First-principles data

We ran r2SCAN meta-GGA on BaCaS2 (space group P4/mmm) and found that its atomic volume is 28.7 Å³ per atom. When Y3Ni3Si (space group Cmcm, no. 63) is calculated with r2SCAN meta-GGA, the ρ is 6.04 g cm⁻³, the energy relative to competing phases is 7 meV per atom, the cohesive energy (E_coh) is 4.98 eV atom⁻¹ and the total DOS at the Fermi energy is 0.52 per eV per atom.